Simulation summary

Compound & Space group & Theory & Result \\
\hline
brianite (Na$_{2}$CaMg(PO$_{4}$)$_{2}$) & - & r2SCAN & effective mass of electrons at an angle of 15° to the normal of the ab plane 0.48 mₑ; effective mass of electrons along the crystallographic b axis 0.49 mₑ; effective mass of electrons at an angle of 15° to the crystallographic a axis 0.51 mₑ \\
Zn$_{2}$Ti$_{3}$O$_{8}$ & C2/m, monoclinic & r2SCAN & effective mass of electrons along the crystallographic b axis 1.1 mₑ; effective mass of electrons at an angle of 11° to the crystallographic a axis 1.5 mₑ; effective mass of electrons at an angle of 11° to the normal of the ab plane 4.7 mₑ \\
olivine-type lithium tetrabromozincate & - & r2SCAN & effective mass of electrons along the crystallographic b axis 0.40 mₑ; effective electron mass in the c direction 0.47 mₑ; m$_{e}$* along a 0.53 mₑ \\
HfZr$_{2}$Au$_{4}$Sn$_{4}$ & I$\bar{4}$2m, tetragonal & r2SCAN & conduction-band effective mass parallel to the ab plane 1.0 mₑ; effective electron mass in the c direction 0.35 mₑ \\